Computed values

gas-phase reaction InCl2(OSiH3) → InCl2 + OSiH3 by PBE0-D3(BJ) => d(In-O) to the leaving ligand in the reactant 1.952 angstrom, total Wiberg-Mayer bond order to the leaving ligand 0.76, relaxed force constant of the bond that breaks 321 N/m, Bader charge of the leaving ligand in the reactant -0.63 e, ΔE_elec for dissociation into unrelaxed fragments 353 kJ mol⁻¹
the gas-phase reaction In(OtBu) → In + OtBu by PBE0-D3(BJ) => d(In-O) to the leaving ligand in the reactant 2.012 angstrom, total Wiberg-Mayer bond order to the leaving ligand 0.87, relaxed force constant of the bond that breaks 211 N/m, Bader charge of the leaving ligand in the reactant -0.70 e, ΔE_elec for dissociation into unrelaxed fragments 352 kJ mol⁻¹